Computed values

LAK run on ordered Hf0.5Zr0.5S2, two-dimensional crystal finished: electron affinity = 5.15 eV
DFT (r2SCAN) run on CuPt-ordered In0.5Ga0.5Sb (11-20) surface, 11.4 Å film finished: electron affinity = 3.99 eV